r2SCAN run on EuHfP2 in #166 finished: maximum local magnetic moment = 6.63 μ_B, magnetisation μ0M = 0.00 T, Fermi-level spin polarization magnitude = 0.0 %, energy change from FM to the most stable non-FM ordering = -7 meV per magnetic atom
r2SCAN run on U3W2Co9B4 in #191 finished: atomic volume = 12.1 A^3/atom
r2SCAN run on YNi2B2 in C2/c finished: atomic volume = 12.0 A^3/atom
r2SCAN+U run on FeRhO4 in #109 finished: mass density = 6.01 g/cm³, N(EF) = 0.256 per eV per atom
r2SCAN run on YCoNi2 in #166 finished: maximum local magnetic moment = 1.80 μ_B, magnetisation μ0M = 0.41 T, Fermi-level spin polarization magnitude = 51 %, energy change from FM to the most stable non-FM ordering = 38 meV per magnetic atom
r2SCAN+U run on Rb2NiF4 in #139 finished: formation energy per atom = -2.74 eV atom⁻¹
r2SCAN run on MnAlC2 in #194, NM calculation finished: B0 = 284 GPa
r2SCAN+U run on Sn2SiO4 in #15 finished: mass density = 4.42 g/cm³, energy relative to the most stable decomposition products = 72 meV per atom
HSE06 run on TlTaO3 in #221 finished: calculated minimum direct band gap = 1.47 eV
r2SCAN+D4 run on AlSe4S2Br3 in #2 finished: total magnetic moment per atom = 0.00 μB per atom
r2SCAN run on Y3Mg2Cu3Tl in Amm2 finished: mass density = 6.17 g/cm³, energy relative to the most stable decomposition products = 39 meV per atom, atomisation energy per atom = 3.55 eV atom⁻¹, N(EF) = 0.65 per eV per atom
PBE run on MgZnO2 in #141 finished: total magnetic moment per atom = 0.00 μB per atom